DFT results

NiSn₂ (Fm3̄m, no. 225) | DFT-LDA | wavenumber of the lowest-lying optical phonon at the Brillouin zone centre (negative if imaginary) 157.2 cm-1
Pb2GeSn (R-3m) | DFT-LDA | wavenumber of the lowest-lying optical phonon at the Brillouin zone centre (negative if imaginary) 23.50 cm-1
Sr₂Ca₂As₂S (I4/mmm, no. 139) | DFT-LDA | wavenumber of the lowest-lying optical phonon at the Brillouin zone centre (negative if imaginary) -34.12 cm-1
MgScPdNi (F-43m) | hybrid DFT (HSE06) | wavenumber of the lowest-lying optical phonon at the Brillouin zone centre (negative if imaginary) 107.6 cm-1
L12 Ni₃Pd | rVV10 | wavenumber of the lowest-lying optical phonon at the Brillouin zone centre (negative if imaginary) 157.2 cm-1
LaAuTe₂ (C2/m, no. 12) | DFT (r2SCAN) | wavenumber of the lowest-lying optical phonon at the Brillouin zone centre (negative if imaginary) 21.45 cm-1
ZrTiAg (I4mm), +1% uniaxial strain along [100] | hybrid DFT (HSE06) | wavenumber of the lowest-lying optical phonon at the Brillouin zone centre (negative if imaginary) 123.0 cm-1
GeSbSe₃ (R3̄, no. 148), +1% uniaxial strain along [1-100], other dimensions held | PET-OMat-S+D3(BJ) (machine-learned potential) | wavenumber of the lowest-lying optical phonon at the Brillouin zone centre (negative if imaginary) 34.93 cm-1
Ta₆AgAu₃ (Amm2, no. 38) | DFT (PBEsol) | wavenumber of the lowest-lying optical phonon at the Brillouin zone centre (negative if imaginary) 52.96 cm-1
Al₈In (I4/mmm, no. 139) | DFT (PBEsol) | wavenumber of the lowest-lying optical phonon at the Brillouin zone centre (negative if imaginary) 79.90 cm-1
NbVRh₂Pt₂Zn₂ (C222, no. 21) | hybrid DFT (HSE06) | wavenumber of the lowest-lying optical phonon at the Brillouin zone centre (negative if imaginary) 93.09 cm-1
Pd₂AuZn₆ (P6̄2m, no. 189) | DFT (PBEsol) | wavenumber of the lowest-lying optical phonon at the Brillouin zone centre (negative if imaginary) 27.99 cm-1 | ρ_ph(300 K) in the ab plane 8.408 μΩ·cm | phonon-limited electrical resistivity ρ_c at 300 K 17.20 μΩ·cm | electron-phonon coupling constant λ 0.398 | electron MFP at 300 K 11.34 nm
AgBi₃S₆ (P1̄, no. 2) | PET-OMat-S (machine-learned potential) | wavenumber of the lowest-lying optical phonon at the Brillouin zone centre (negative if imaginary) 29.37 cm-1
Ni₄Zn₃Al (I4/mmm, no. 139), at 5 GPa | HSE03 | wavenumber of the lowest-lying optical phonon at the Brillouin zone centre (negative if imaginary) 165.8 cm-1
AlPdGa (P-6m2) | PET-OMat-S (machine-learned potential) | wavenumber of the lowest-lying optical phonon at the Brillouin zone centre (negative if imaginary) -28.56 cm-1
Al₅C₃N (P6₃mc, no. 186), +3% biaxial strain in the (10-10) plane | DFT (PBEsol) | wavenumber of the lowest-lying optical phonon at the Brillouin zone centre (negative if imaginary) 77.70 cm-1 | ⟨ε_∞⟩ 7.486 | direction-averaged n(0) 2.736